Q: What does HSE06 give for a defect pair of a silicon antisite on the carbon site and a silicon antisite on the carbon site (Si_C–Si_C) in 4H-silicon carbide (4H polytype, charge +1, spin 1/2, on the hexagonal site of C and the hexagonal site of C, about Cs symmetry, nucleus: Si with 4 Si at 2.17 to 2.22 Å, part of the defect and with the most spin, mean of 2 alike)?
A: The spin-up minus spin-down electron count in the atom's Voronoi cell is 0.167 electrons, the l = 0 projected spin population in the atom's PAW sphere is 0.005 electrons, the p-orbital spin population in the atom's PAW sphere is 0.082 electrons and the atomic d spin population ρ_d (PAW sphere) is 0.011 electrons.

Task: estimate the r²SCAN on HSE06 geometries result for Co on Ti's site in anatase TiO2 (I41/amd) (charge -1, spin 2, about Cs symmetry, nucleus: Co with 6 O at 1.88 to 2.09 Å, part of the defect and with the most spin).
Answer: spin-up minus spin-down electron count in the atom's Voronoi cell 3.067 electrons

Q: What does r²SCAN on HSE06 geometries give for a manganese atom occupying a silicon lattice site (Mn_Si) in sinoite (disilicon dinitride oxide) (charge +1, spin 1, about C1 symmetry, nucleus: N with 1 Mn at 1.76 Å and 2 Si at 1.76 Å, 1.76 Å from the atom with the most spin, the lower in isotropic coupling's size of 2 such)?
A: The spin-up minus spin-down electron count in the atom's Voronoi cell is 0.068 electrons.

Q: What does r²SCAN on HSE06 geometries give for a defect pair of a magnesium atom occupying an indium lattice site and a silicon atom occupying an indium lattice site (Mg_In–Si_In) in c-indium sesquioxide (charge +1, spin 1/2, on the In site with 6 O at a mean 2.18 Å and the In site with 6 O at a mean 2.19 Å, about C1 symmetry, nucleus: Si with 4 O at 1.66 to 1.70 Å, part of the defect, 2.81 Å from the atom with the most spin) (remark: a lower, rearranged state exists)?
A: The spin-up minus spin-down electron count in the atom's Voronoi cell is -0.005 electrons.